First-principles data

Formula; Symmetry; Functional; Root-mean-square Fermi velocity [10⁵ m/s]; Plasma frequency along a [eV]; Plasma frequency along b [eV]; Plasma frequency along c [eV]
ordered Sr₀.₅Ca₀.₅N₂; P4/mmm; DFT-r2SCAN; 2.28; 0.52; 0.52; 1.03
Ba₂BiCdO₆; I4/m; DFT-r2SCAN; 3.08; 2.51; 2.51; 2.55
AcB₄; P4/mbm; DFT-r2SCAN; 5.57; 2.36; 2.36; 3.26
ZnAl5Si; R3m; DFT-r2SCAN; 12.47; 9.82; 9.82; 9.59
hexagonal TaB₂; -; DFT-r2SCAN; 9.96; 9.35; 9.35; 9.65
Y2MgAg6; I4/mmm; DFT-r2SCAN; 7.11; 5.03; 5.03; 4.13
Cd2Sn2Sb3; R-3m; DFT-r2SCAN; 6.36; 3.99; 3.99; 2.94
LiTi₃O₄; C2/m; DFT-r2SCAN; 2.21; 2.36; 2.19; 1.03